Simulation summary

AuCuSn2 [P-1], Pd substituting for Au (site 1 of 2), 1 in 6; r²SCAN; a-axis lattice constant: 4.240 Å; b: 5.270 Å; lattice parameter c: 11.20 Å; average nearest-neighbor distance at the 8-coordinate dopant site: 2.718 Å; ΔV/V (per-atom volumes): -1.276 %
InAl₄P₃Sb₂ [Cm, No. 8], substitutional carbon on the phosphorus site (C_{P}) (site 3 of 3), 1/9 substitution; r²SCAN; a-axis lattice constant: 13.44 Å; b: 4.008 Å; lattice parameter c: 10.05 Å; average nearest-neighbor distance at the 4-coordinate dopant site: 2.007 Å; ΔV/V (per-atom volumes): -3.784 %
Mg₁₉AlPd₈Cu₄ [Cm, No. 8]; r²SCAN; a-axis lattice constant: 11.20 Å; b: 8.816 Å; lattice parameter c: 10.86 Å
Si₂GeSn [P2/m, No. 10]; r²SCAN; a-axis lattice constant: 7.072 Å; b: 4.074 Å; lattice parameter c: 7.114 Å; mass density: 4.254 g/cm³; ⟨d_NN⟩: 2.459 Å; β angle of the conventional unit cell: 109.5 degrees
LaIr3Pt2 [P6/mmm], Au substituting for Pt, 1 in 12; r²SCAN; a-axis lattice constant: 5.372 Å; lattice parameter c: 4.350 Å; average nearest-neighbor distance at the 6-coordinate dopant site: 2.703 Å; ΔV/V (per-atom volumes): 0.324 %
In₂ScAg₃ [P4/mmm, No. 123]; r²SCAN; a-axis lattice constant: 3.674 Å; lattice parameter c: 9.034 Å; mass density: 8.143 g/cm³; ⟨d_NN⟩: 2.965 Å; average distance from Ag to its 8 nearest neighbors: 2.993 Å
Ti₈C₂N₃ [C2/m, No. 12]; r²SCAN; a-axis lattice constant: 10.48 Å; b: 6.044 Å; lattice parameter c: 5.174 Å; mass density: 4.841 g/cm³; ⟨d_NN⟩: 2.083 Å; β angle of the conventional unit cell: 110.0 degrees
Ti₅V₂C₃ [R-3m, No. 166], substitutional oxygen on the carbon site (O_{C}) (site 1 of 2), 1/12 substitution; r²SCAN; a-axis lattice constant: 2.984 Å; lattice parameter c: 49.49 Å; average nearest-neighbor distance at the 6-coordinate dopant site: 2.133 Å; ΔV/V (per-atom volumes): -0.023 %
Sc₂Zr₂N₃, (001)-oriented slab, with a thickness of about 11 Å, orientation given in the ordered crystal's own axes; GGA-PBEsol; a-axis lattice constant: 3.212 Å; b: 10.60 Å; ⟨d_NN⟩: 2.148 Å; height difference Δz between the highest and lowest atoms: 9.172 Å
Cu5SbAs2Se8 [P1], middle pair; r²SCAN; a-axis lattice constant: 7.846 Å; b: 7.824 Å; lattice parameter c: 12.51 Å; closest separation of the Sb atom pair: 4.924 Å
La2S3 [C2/m]; r²SCAN; a-axis lattice constant: 7.391 Å; b: 12.74 Å; lattice parameter c: 7.155 Å
Y5ScCu4 [P4/mmm]; r²SCAN; a-axis lattice constant: 3.466 Å; lattice parameter c: 18.70 Å
BaSrCa₂Cu [P2/m, No. 10], substitutional lutetium on the barium site (Lu_{Ba}), 1/6 substitution; GGA-PBEsol; a-axis lattice constant: 5.761 Å; b: 5.737 Å; lattice parameter c: 5.909 Å; average nearest-neighbor distance at the 12-coordinate dopant site: 3.946 Å; ΔV/V (per-atom volumes): -2.439 %
Y2Sc3InN6 [P3m1], O substituting for N (site 2 of 6), 1 in 18; r²SCAN; a-axis lattice constant: 3.307 Å; lattice parameter c: 16.07 Å; average nearest-neighbor distance at the 6-coordinate dopant site: 2.357 Å; ΔV/V (per-atom volumes): -0.232 %
HgZn₃Se₂Te₂ [R3m, No. 160], substitutional cadmium on the zinc site (Cd_{Zn}) (site 2 of 3), 1/12 substitution; r²SCAN; a-axis lattice constant: 4.262 Å; lattice parameter c: 42.13 Å; average nearest-neighbor distance at the 4-coordinate dopant site: 2.713 Å; ΔV/V (per-atom volumes): 1.428 %
KNiIrCl₆ [P312, No. 149]; GGA-PBEsol; a-axis lattice constant: 6.102 Å; lattice parameter c: 7.013 Å